Relaxed structures from a DFT study of these cases:
- C on Ga's site with added H near the interface of Al2O3 on cation-terminated In0.5Ga0.5As(001)
- C on Ga's site near the interface of Al2O3 on cation-terminated In0.5Ga0.5As(001)

They can include metastable forms and reference structures, such as a clean host or a free molecule. Learned potentials proposed many of the starting structures, and made any amorphous part.

A periodic cell (Al58As48CGa27H3In28O98, charge +1, net moment 1 μB), relaxed in r2SCAN:
263
Lattice="11.849 0 0 0 11.7451 0 0.4268 0.5867 31.418" pbc="T T T"
In 0.459 0.114 0.047
In 6.532 5.614 0.02
Ga 9.102 3.122 0.105
O 7.879 10.589 0.123
Ga 2.656 3.3 0.242
In 11.431 6.592 0.267
In 6.133 0.05 0.449
Ga 8.972 9.266 0.842
Ga 2.91 9.169 0.86
As 4.381 4.728 1.526
As 7.65 1.792 1.672
As 10.261 4.702 1.673
As 1.677 1.655 1.833
As 1.549 7.459 1.834
As 7.537 7.455 1.754
As 10.549 10.764 1.89
As 4.429 10.622 2.019
In 0.043 3.199 3.134
In 5.917 3.25 3.086
Ga 9.019 0.337 3.24
Ga 3.099 6.067 3.201
Ga 8.881 6.058 3.256
In 6 8.944 3.293
In 0.075 9.095 3.326
Ga 3 0.333 3.405
As 4.452 1.784 4.737
As 10.309 1.811 4.732
As 1.688 4.61 4.655
As 7.518 4.606 4.706
As 10.293 7.55 4.697
As 4.338 7.571 4.749
As 7.637 10.506 4.653
As 1.683 10.524 4.807
In 6.029 0.223 6.147
In 11.928 6.089 6.142
In 11.883 0.279 6.193
Ga 3.027 3.192 6.196
Ga 8.908 3.193 6.201
In 5.971 6.109 6.195
Ga 8.951 9.033 6.176
Ga 3.026 9.06 6.247
As 10.311 4.631 7.64
As 10.291 10.522 7.647
As 1.661 1.721 7.674
As 7.58 1.697 7.67
As 4.39 4.639 7.676
As 1.651 7.563 7.651
As 7.586 7.562 7.671
As 4.419 10.537 7.658
Ga 3.038 0.251 9.135
Ga 3.017 6.107 9.117
Ga 8.954 6.063 9.143
In 11.879 9.034 9.106
In 5.993 9.061 9.136
Ga 8.933 0.231 9.152
In 11.859 3.149 9.158
In 5.991 3.172 9.158
As 1.626 10.519 10.548
As 4.411 1.703 10.634
As 1.627 4.659 10.563
As 10.331 7.518 10.581
As 4.402 7.55 10.57
As 7.607 10.487 10.622
As 10.3 1.652 10.662
As 7.627 4.566 10.675
Ga 2.967 3.191 12.015
Ga 2.953 8.999 11.961
In 6.041 6.131 12.07
In 11.911 6.087 12.116
Ga 9.036 9.017 12.067
In 11.837 11.845 12.148
In 6.029 11.966 12.115
Ga 8.971 3.071 12.235
As 4.309 4.726 13.436
As 4.294 10.48 13.364
As 1.571 1.773 13.47
As 10.345 4.606 13.627
As 1.625 7.634 13.551
As 7.651 7.566 13.571
As 10.152 10.504 13.596
As 7.451 1.709 13.805
Ga 3.013 0.289 14.765
In 5.998 9.183 14.819
In 5.799 3.346 15.015
Ga 3.076 6.218 14.956
In 11.704 8.985 14.989
In 12.027 3.279 15.143
Ga 8.974 6.053 15.103
H 9.178 0.616 15.276
C 8.153 0.893 15.534
As 1.527 10.69 16.176
As 7.383 10.919 16.249
As 4.45 1.504 16.305
As 4.531 7.666 16.382
As 7.597 4.524 16.545
As 1.858 4.776 16.498
As 10.353 7.456 16.691
Ga 8.416 2.116 17.176
As 10.819 2.157 17.221
Ga 2.865 9.104 17.404
Ga 8.794 9.244 17.463
Ga 3.125 2.964 17.653
In 6.428 6.506 17.791
In 0.724 0.379 18.217
H 11.088 3.284 18.18
O 1.561 8.001 18.163
In 0.517 6.203 18.291
O 7.347 8.303 18.271
In 5.939 12.064 18.281
O 1.783 2.128 18.676
O 7.767 1.393 18.794
O 4.414 3.364 18.94
O 2.723 10.11 19.085
O 8.764 10.22 19.114
O 3.432 6.049 19.515
O 4.295 0.711 19.617
Al 1.331 8.954 19.61
Al 7.22 9.348 19.724
O 5.673 10.235 19.672
O 0.786 4.653 19.766
Al 4.651 4.873 19.785
O 6.128 5.891 19.777
O 11.465 9.322 19.761
Al 1.232 2.991 20.106
Al 10.235 10.679 20.128
O 11.798 11.706 20.081
Al 3.998 10.796 20.169
O 11.899 7.018 20.472
Al 8.06 1.484 20.632
Al 4.433 2.279 20.573
O 6.335 2.211 20.835
O 11.528 2.519 20.79
O 2.347 8.369 20.943
O 9.633 0.527 21.046
Al 3.174 6.855 20.996
O 2.678 2.979 21.117
O 7.255 8.246 21.144
Al 0.542 5.555 21.25
Al 11.028 8.371 21.317
O 8.636 3.122 21.372
O 4.849 4.054 21.364
Al 6.264 6.751 21.36
O 9.632 9.596 21.42
Al 11.486 0.881 21.662
Al 6.78 3.704 21.849
O 3.223 10.656 21.826
O 7.405 11.928 21.845
Al 10.349 3.307 21.898
O 2.2 5.703 21.994
O 4.622 6.97 21.992
O 4.379 1.23 22.161
O 11.018 4.936 22.192
O 7.012 5.454 22.318
O 1.313 0.971 22.396
O 9.928 7.409 22.433
Al 3.136 4.119 22.453
Al 8.528 8.584 22.474
O 0.371 9.093 22.48
Al 2.19 9.281 22.478
Al 6.066 1.097 22.567
Al 9.018 11.502 22.764
Al 2.94 12.164 22.816
O 10.893 11.47 23.026
O 11.056 2.334 23.212
O 6.613 2.708 23.299
Al 10.336 6.046 23.455
O 1.648 3.786 23.602
O 2.91 8.123 23.637
O 4.218 4.785 23.695
O 8.569 9.982 23.655
Al 1.104 2.095 23.799
Al 3.839 6.588 23.809
O 7.627 7.693 23.79
Al 11.83 10.239 23.806
O 8.879 1.183 23.907
Al 7.369 5.979 24.003
O 1.801 10.341 24.078
O 9.021 5.168 24.204
O 6.229 0.471 24.338
O 2.854 1.334 24.353
O 11.795 6.384 24.419
Al 7.38 1.795 24.572
Al 1.221 5.131 24.735
O 5.289 6.819 24.771
Al 10.353 1.676 24.867
Al 8.19 8.946 25.08
Al 2.421 8.998 25.107
O 12.131 1.462 25.217
O 6.86 4.812 25.225
O 11.038 9.554 25.218
Al 5.091 4.723 25.251
O 2.67 5.955 25.259
O 6.374 9.55 25.381
O 9.483 7.56 25.536
Al 8.586 4.143 25.694
Al 11.427 7.778 25.698
O 10.277 3.354 25.76
Al 6.11 11.242 25.822
Al 3.741 1.501 25.882
Al 5.411 8.175 25.914
O 7.865 2.526 26.048
O 4.675 3.067 25.956
O 9.776 0.498 26.242
O 1.264 8.319 26.217
O 3.745 8.781 26.23
O 1.066 4.315 26.308
O 4.608 11.825 26.512
O 8.613 9.7 26.681
Al 10.306 10.507 26.685
Al 0.773 1.05 26.829
O 4.568 5.378 26.926
Al 2.655 5.115 27.026
O 11.161 6.57 27.038
Al 9.395 6.653 27.046
O 2.426 1.504 27.112
Al 11.448 3.665 27.079
O 6.593 7.486 27.095
O 12.119 11.178 27.05
O 8.765 5.032 27.245
O 6.975 12.052 27.187
Al 8.489 1.27 27.341
Al 2.62 8.105 27.605
Al 4.894 3.672 27.732
O 11.578 2.069 27.859
O 1.942 6.458 27.987
Al 7.65 8.841 28.026
Al 5.627 6.341 28.142
O 3.138 3.816 28.211
O 10.839 9.449 28.201
Al 5.441 12.102 28.338
Al 12.128 6.207 28.438
O 4.188 7.574 28.415
O 6.076 9.722 28.447
O 4.941 2.092 28.452
O 8.853 2.655 28.524
O 6.309 4.615 28.475
O 8.881 7.46 28.46
Al 12.224 10.42 28.611
Al 8.053 4.21 28.713
O 11.767 4.495 28.68
O 1.971 9.531 28.694
Al 3.108 1.959 28.75
O 9.251 12.037 28.794
O 3.733 11.902 29.134
Al 10.555 1.425 29.206
Al 5.212 8.576 29.439
Al 10.007 8.47 29.452
O 8.455 9.498 29.514
O 11.449 7.18 29.674
O 11.752 11.776 29.711
O 6.198 7.117 29.761
Al 3.038 10.481 29.763
Al 8.088 11.157 29.775
O 6.538 12.037 29.822
O 1.741 2.133 29.913
Al 0.648 3.533 30.012
O 8.343 4.731 30.438
O 10.9 2.673 30.567
O 4.192 9.389 30.594
H 4.136 3.245 30.701
O 1.486 4.644 31.077
O 10.457 8.795 31.182
O 2.146 10.785 31.25

A periodic cell (Al58As48CGa27H3In28O98, charge -1, net moment 1 μB), relaxed in r2SCAN:
263
Lattice="11.849 0 0 0 11.7451 0 0.4268 0.5867 31.418" pbc="T T T"
In 6.528 5.625 0.019
In 0.466 0.118 0.062
Ga 9.1 3.136 0.102
O 7.866 10.582 0.134
Ga 2.67 3.308 0.253
In 11.425 6.597 0.272
In 6.126 0.053 0.462
Ga 2.908 9.166 0.855
Ga 8.966 9.264 0.856
As 4.387 4.734 1.519
As 7.649 1.803 1.652
As 10.259 4.703 1.668
As 1.68 1.662 1.832
As 1.547 7.461 1.821
As 7.529 7.457 1.755
As 10.546 10.767 1.881
As 4.422 10.617 2.014
In 0.043 3.202 3.139
In 5.92 3.248 3.08
Ga 9.011 0.343 3.224
Ga 3.094 6.066 3.19
Ga 8.877 6.057 3.252
In 5.992 8.944 3.3
In 0.071 9.095 3.318
Ga 2.997 0.329 3.404
As 1.687 4.619 4.642
As 7.631 10.517 4.634
As 4.458 1.775 4.721
As 10.298 1.81 4.714
As 7.516 4.603 4.694
As 10.294 7.546 4.68
As 4.324 7.566 4.736
As 1.673 10.524 4.795
In 6.015 0.207 6.148
In 11.929 6.094 6.137
Ga 8.942 9.031 6.144
In 11.869 0.277 6.175
Ga 3.031 3.189 6.168
Ga 8.91 3.192 6.192
In 5.959 6.096 6.177
Ga 3.006 9.047 6.235
As 1.651 1.727 7.625
As 7.574 1.692 7.647
As 10.314 4.639 7.624
As 7.574 7.566 7.623
As 4.387 10.519 7.644
As 10.294 10.498 7.618
As 4.374 4.635 7.659
As 1.636 7.567 7.659
Ga 2.981 0.233 9.1
Ga 8.936 0.208 9.1
In 5.98 3.164 9.133
In 11.904 3.176 9.122
Ga 3.005 6.094 9.115
Ga 8.939 6.077 9.102
In 5.948 9.003 9.094
In 11.87 9.036 9.124
As 7.548 10.474 10.528
As 4.335 1.712 10.56
As 10.326 1.66 10.562
As 7.61 4.595 10.613
As 1.63 4.669 10.594
As 4.38 7.521 10.586
As 10.304 7.52 10.583
As 1.595 10.529 10.585
Ga 2.986 3.189 12.043
Ga 2.938 8.985 11.975
Ga 8.874 8.96 11.982
In 5.93 11.948 11.968
Ga 8.975 3.07 12.086
In 5.999 6.058 12.082
In 11.883 6.082 12.137
In 11.846 11.962 12.147
As 4.329 10.441 13.364
As 7.636 1.465 13.498
As 1.589 1.804 13.534
As 4.428 4.561 13.532
As 10.053 10.496 13.486
As 10.341 4.539 13.597
As 7.601 7.527 13.551
As 1.593 7.64 13.567
C 8.704 11.705 14.441
Ga 3.019 11.976 14.751
Ga 3.07 6.129 14.919
In 6.034 9.176 14.888
H 9.412 0.576 15.004
In 6.064 3.057 15.011
Ga 9 6.038 15.047
In 11.706 9.057 15.053
In 11.912 3.187 15.27
As 7.654 10.915 16.015
As 1.532 10.727 16.231
As 4.491 1.423 16.333
As 4.507 7.615 16.348
As 7.654 4.537 16.528
As 1.827 4.729 16.501
As 10.39 1.63 16.703
As 10.364 7.434 16.665
Ga 2.888 9.089 17.37
Ga 8.797 9.217 17.391
Ga 3.131 2.929 17.636
In 6.441 6.501 17.738
In 0.441 0.595 18.082
Ga 8.986 2.953 18.12
O 1.558 8.012 18.151
In 6.143 0.495 18.287
In 0.507 6.203 18.283
O 7.361 8.29 18.254
O 1.744 2.144 18.654
O 4.414 3.365 18.939
O 7.906 1.575 18.959
O 2.842 10.059 19.065
O 8.785 10.222 19.061
H 9.46 3.979 19.188
O 3.424 6.052 19.507
O 4.364 0.754 19.619
Al 1.385 9.022 19.566
O 5.767 10.303 19.65
Al 7.259 9.348 19.688
O 0.789 4.661 19.778
Al 4.65 4.883 19.765
O 6.128 5.897 19.756
O 11.521 9.35 19.789
O 11.749 11.753 20.021
Al 1.218 2.999 20.09
Al 10.238 10.679 20.094
Al 4.075 10.832 20.113
O 11.841 6.997 20.476
Al 4.424 2.294 20.579
Al 8.067 1.516 20.761
O 11.522 2.531 20.819
O 6.323 2.237 20.921
O 2.311 8.362 20.933
Al 3.157 6.859 20.979
O 9.629 0.53 21.112
O 2.665 2.981 21.111
O 7.263 8.253 21.133
Al 0.524 5.558 21.249
Al 6.26 6.762 21.328
Al 11.051 8.381 21.31
O 4.825 4.083 21.365
O 9.638 9.59 21.385
O 8.618 3.129 21.536
Al 11.482 0.869 21.632
O 3.241 10.663 21.789
Al 10.355 3.321 21.938
Al 6.761 3.732 21.912
O 7.398 11.966 21.931
O 2.191 5.714 22
O 4.615 6.982 21.972
O 4.354 1.255 22.189
O 11.021 4.946 22.23
O 6.987 5.488 22.339
O 1.302 0.965 22.395
Al 3.133 4.128 22.434
O 9.942 7.437 22.456
Al 8.54 8.6 22.46
O 0.381 9.101 22.498
Al 2.203 9.292 22.45
Al 6.036 1.137 22.603
Al 9.031 11.533 22.799
Al 2.928 12.15 22.809
O 10.907 11.489 23.05
O 11.066 2.363 23.257
O 6.566 2.746 23.371
Al 10.329 6.069 23.469
O 1.663 3.786 23.608
O 2.927 8.137 23.62
O 4.219 4.792 23.692
O 8.6 9.998 23.652
Al 1.094 2.099 23.794
Al 3.861 6.6 23.781
O 7.644 7.73 23.799
Al 11.85 10.254 23.808
O 8.881 1.203 23.954
Al 7.326 6.028 24.025
O 1.83 10.36 24.066
O 9.002 5.215 24.23
O 6.213 0.498 24.377
O 2.844 1.313 24.364
O 11.8 6.397 24.431
Al 7.375 1.813 24.602
Al 1.231 5.143 24.722
O 5.324 6.848 24.729
Al 10.364 1.704 24.889
Al 2.442 9.008 25.085
Al 8.216 8.97 25.073
O 12.141 1.487 25.238
Al 5.09 4.685 25.237
O 6.85 4.829 25.24
O 2.679 5.973 25.249
O 11.061 9.577 25.228
O 6.393 9.574 25.383
O 9.505 7.59 25.543
Al 8.581 4.171 25.699
Al 11.443 7.795 25.695
O 10.276 3.382 25.779
Al 6.118 11.256 25.845
Al 3.738 1.489 25.882
Al 5.433 8.191 25.889
O 4.673 3.055 25.961
O 7.865 2.553 26.073
O 1.285 8.337 26.205
O 3.765 8.789 26.211
O 9.792 0.521 26.273
O 1.075 4.335 26.305
O 4.613 11.826 26.541
O 8.627 9.725 26.679
Al 10.323 10.526 26.687
Al 0.784 1.069 26.842
O 4.577 5.384 26.901
Al 2.662 5.133 27.013
O 11.176 6.591 27.043
Al 9.411 6.673 27.044
O 2.438 1.514 27.125
Al 11.461 3.684 27.083
O 6.605 7.498 27.077
O 12.137 11.194 27.056
O 8.764 5.062 27.25
O 6.985 12.072 27.203
Al 8.498 1.295 27.361
Al 2.635 8.12 27.587
Al 4.898 3.684 27.73
O 11.589 2.089 27.868
O 1.954 6.476 27.979
Al 7.661 8.861 28.018
Al 5.637 6.353 28.121
O 3.146 3.837 28.206
O 10.851 9.469 28.205
Al 5.446 12.122 28.349
Al 12.143 6.224 28.44
O 4.199 7.582 28.398
O 6.083 9.729 28.436
O 4.95 2.111 28.464
O 8.856 2.682 28.532
O 6.311 4.63 28.466
O 8.891 7.483 28.454
Al 0.391 10.434 28.614
Al 8.056 4.234 28.713
O 11.78 4.514 28.682
O 1.99 9.545 28.681
Al 3.117 1.979 28.761
O 9.256 12.066 28.822
O 3.743 11.922 29.148
Al 10.576 1.436 29.218
Al 5.22 8.582 29.427
Al 10.014 8.489 29.453
O 8.463 9.521 29.503
O 6.208 7.127 29.745
O 11.462 7.202 29.671
O 11.768 11.788 29.712
Al 3.05 10.492 29.76
Al 8.093 11.173 29.789
O 6.538 12.044 29.83
O 1.743 2.146 29.909
Al 0.657 3.547 30.018
O 8.349 4.755 30.43
O 10.911 2.689 30.567
O 4.199 9.392 30.582
H 4.128 3.233 30.698
O 1.504 4.658 31.072
O 10.449 8.799 31.183
O 2.147 10.784 31.239

A periodic cell (Al58As48CGa27H3In28O98, charge -1, net moment 1 μB), relaxed in r2SCAN:
263
Lattice="11.849 0 0 0 11.7451 0 0.4268 0.5867 31.418" pbc="T T T"
In 6.532 5.638 0.022
In 0.465 0.123 0.067
Ga 9.098 3.147 0.099
O 7.89 10.608 0.132
Ga 2.669 3.314 0.245
In 11.433 6.614 0.271
In 6.143 0.07 0.467
Ga 2.915 9.175 0.863
Ga 8.981 9.28 0.855
As 4.403 4.731 1.513
As 7.67 1.813 1.661
As 10.277 4.708 1.661
As 1.702 1.663 1.827
As 1.564 7.46 1.823
As 7.554 7.465 1.753
As 10.572 10.764 1.886
As 4.444 10.619 2.013
In 0.069 3.208 3.132
In 5.943 3.263 3.087
Ga 9.047 0.35 3.224
Ga 3.124 6.067 3.187
Ga 8.907 6.064 3.252
In 6.025 8.954 3.301
In 0.104 9.099 3.329
Ga 3.029 0.337 3.403
As 1.726 4.611 4.634
As 7.679 10.521 4.625
As 4.495 1.777 4.723
As 10.346 1.802 4.714
As 7.552 4.609 4.699
As 10.332 7.544 4.686
As 4.366 7.561 4.729
As 1.718 10.525 4.799
In 6.081 0.222 6.137
In 0.127 6.084 6.129
Ga 8.991 9.042 6.148
In 11.928 0.282 6.193
Ga 3.069 3.188 6.172
Ga 8.95 3.178 6.18
In 6.007 6.112 6.188
Ga 3.066 9.049 6.232
As 10.369 4.601 7.6
As 1.696 7.554 7.638
As 7.626 7.586 7.628
As 4.482 10.513 7.625
As 10.343 10.509 7.63
As 1.721 1.721 7.652
As 7.625 1.696 7.66
As 4.426 4.629 7.654
Ga 8.993 6.044 9.047
Ga 3.121 0.236 9.091
Ga 8.99 0.22 9.128
In 11.926 3.139 9.143
In 6.026 3.169 9.146
Ga 3.065 6.091 9.103
In 11.936 9.023 9.1
In 6.046 9.053 9.135
As 10.373 7.455 10.504
As 1.739 10.495 10.5
As 10.366 1.639 10.63
As 4.473 1.672 10.621
As 1.69 4.642 10.566
As 7.666 4.611 10.601
As 4.465 7.519 10.563
As 7.659 10.486 10.608
Ga 3.042 3.161 12.004
Ga 9.075 8.928 11.963
Ga 3.056 8.992 11.95
In 6.171 0.285 12.142
Ga 8.992 3.102 12.126
In 6.095 6.106 12.08
In 11.969 6.091 12.09
In 11.953 11.817 12.056
As 1.622 1.734 13.444
As 10.34 10.328 13.41
As 4.411 10.492 13.353
As 4.454 4.603 13.466
As 1.726 7.594 13.525
As 10.347 4.631 13.565
As 7.671 7.596 13.572
As 7.707 1.715 13.82
H 9.302 11.724 14.696
Ga 3.04 11.966 14.742
Ga 3.132 6.115 14.884
In 6.092 9.255 14.906
In 11.804 8.923 14.963
In 11.832 3.071 15.06
In 5.933 3.184 15.073
Ga 8.991 6.071 15.075
C 8.698 0.639 15.335
As 1.53 10.681 16.18
As 4.449 1.431 16.347
As 1.801 4.602 16.339
As 7.582 11.022 16.334
As 4.481 7.676 16.36
As 10.095 1.544 16.516
As 7.573 4.609 16.562
As 10.37 7.447 16.673
Ga 2.804 9.082 17.451
Ga 8.817 9.23 17.5
Ga 3.05 2.889 17.625
In 6.374 6.563 17.77
In 0.399 0.459 18.045
Ga 8.804 2.937 18.033
In 0.527 6.084 18.054
O 1.498 7.926 18.166
In 6.043 0.471 18.32
O 7.344 8.316 18.304
O 1.55 2.181 18.568
O 4.326 3.362 18.933
O 7.817 1.581 18.96
H 9.64 3.792 19.025
O 2.696 10.016 19.109
O 8.718 10.247 19.163
O 3.407 6.074 19.506
O 4.266 0.744 19.622
O 0.706 4.742 19.726
Al 1.21 8.774 19.667
Al 7.18 9.382 19.727
O 5.664 10.3 19.653
Al 4.608 4.881 19.755
O 6.095 5.895 19.777
O 11.409 9.403 19.812
Al 1.129 3.055 20.042
O 11.656 11.831 20.006
Al 10.172 10.743 20.142
Al 3.951 10.809 20.113
Al 4.35 2.3 20.575
O 11.959 7.189 20.558
Al 8.015 1.545 20.766
O 11.465 2.596 20.815
O 6.263 2.251 20.915
Al 3.158 6.862 20.995
O 2.357 8.379 20.978
O 9.58 0.592 21.139
O 2.585 3.015 21.06
Al 0.499 5.647 21.212
O 7.216 8.283 21.166
Al 6.23 6.773 21.345
O 4.764 4.089 21.359
Al 10.992 8.476 21.381
O 8.563 3.179 21.506
O 9.591 9.7 21.49
Al 11.428 0.94 21.647
O 3.201 10.697 21.815
Al 10.302 3.385 21.929
Al 6.708 3.75 21.908
O 7.344 11.976 21.92
O 2.161 5.719 21.981
O 4.596 6.986 22.002
O 4.293 1.302 22.191
O 10.976 5.023 22.175
O 1.256 1.002 22.398
Al 3.083 4.141 22.42
O 6.95 5.499 22.352
O 9.891 7.487 22.457
Al 8.479 8.646 22.5
O 0.365 9.182 22.514
Al 2.19 9.318 22.474
Al 5.982 1.152 22.597
Al 2.879 0.434 22.822
Al 8.992 11.535 22.801
O 10.872 11.545 23.082
O 11.017 2.414 23.244
O 6.521 2.759 23.362
Al 10.295 6.109 23.463
O 1.622 3.813 23.602
O 2.903 8.159 23.648
O 4.177 4.799 23.692
O 8.532 10.033 23.703
Al 1.055 2.134 23.796
Al 3.83 6.613 23.802
O 7.61 7.745 23.824
Al 11.839 10.322 23.837
O 8.833 1.226 23.94
Al 7.289 6.043 24.037
O 1.819 10.398 24.099
O 8.978 5.235 24.223
O 6.164 0.513 24.37
O 2.803 1.346 24.369
O 11.77 6.425 24.421
Al 7.33 1.828 24.597
Al 1.197 5.167 24.722
O 5.301 6.853 24.74
Al 10.321 1.712 24.873
Al 2.419 9.035 25.11
Al 8.177 8.984 25.107
O 12.101 1.499 25.226
Al 5.062 4.682 25.232
O 6.824 4.83 25.237
O 11.036 9.601 25.23
O 2.648 5.99 25.253
O 6.358 9.583 25.402
O 9.482 7.609 25.55
Al 8.556 4.18 25.695
Al 11.418 7.819 25.702
O 10.247 3.392 25.774
Al 6.084 11.268 25.842
Al 3.71 1.497 25.883
Al 5.406 8.196 25.906
O 4.653 3.057 25.959
O 7.836 2.563 26.066
O 1.258 8.355 26.219
O 3.741 8.796 26.232
O 9.759 0.53 26.257
O 1.046 4.345 26.298
O 4.58 11.833 26.539
O 8.601 9.734 26.703
Al 10.293 10.542 26.695
Al 0.755 1.081 26.83
O 4.553 5.387 26.898
Al 2.639 5.137 27.012
O 11.155 6.597 27.039
Al 9.391 6.682 27.047
O 2.409 1.519 27.124
Al 11.432 3.692 27.079
O 6.589 7.501 27.082
O 12.11 11.207 27.055
O 8.74 5.071 27.246
O 6.957 12.083 27.197
Al 8.473 1.306 27.354
Al 2.615 8.123 27.601
Al 4.876 3.688 27.729
O 11.563 2.095 27.86
O 1.933 6.479 27.98
Al 7.642 8.863 28.038
Al 5.619 6.354 28.126
O 3.122 3.838 28.199
O 10.835 9.474 28.202
Al 12.121 6.228 28.438
O 4.182 7.579 28.407
O 6.065 9.731 28.446
Al 5.432 12.128 28.357
O 4.929 2.116 28.462
O 8.821 2.686 28.527
O 6.288 4.635 28.467
O 8.877 7.487 28.462
Al 12.225 10.44 28.611
Al 8.034 4.24 28.713
O 11.762 4.517 28.68
O 1.973 9.552 28.687
Al 3.097 1.979 28.759
O 9.249 12.068 28.806
O 3.729 11.924 29.149
Al 10.572 1.432 29.219
Al 5.205 8.582 29.435
Al 10.006 8.495 29.456
O 8.451 9.524 29.518
O 6.2 7.131 29.745
O 11.447 7.204 29.671
O 11.76 11.791 29.713
Al 3.037 10.496 29.767
Al 8.093 11.183 29.791
O 6.536 12.05 29.831
O 1.727 2.148 29.908
Al 0.646 3.553 30.016
O 8.342 4.763 30.426
O 10.9 2.692 30.56
O 4.187 9.396 30.584
H 4.124 3.254 30.677
O 1.501 4.662 31.065
O 10.463 8.82 31.177
O 2.146 10.791 31.251
